First-principles data

- Tl2HfSe3 in P21/m, monoclinic, Hf-site vanadium: r²SCAN+rVV10 with HSE06 band edges (remark: further charges may be stable) unpaired-spin count for q = -1 2, unpaired-spin count for q = -2 3
- Ca4Ti3O10 in Pbca, (010) surface, ending in 3 O over 2 Ca, from the bulk band edges: HSE06 E_vac − E_CBM 3.3 eV
- indium tellurate in P321, trigonal, indium–tellurium anti-site defect pair, charge: 0: r²SCAN total energy change on exchanging the positions of two nearby atoms 3.29 eV
- Cu2MgSiTe4 in I-42m, tetragonal, (101)-oriented surface, terminated by a half layer of Mg over Te: r²SCAN+rVV10 vertical relaxation of surface magnesium (negative towards the centre of the slab) -1.89 Å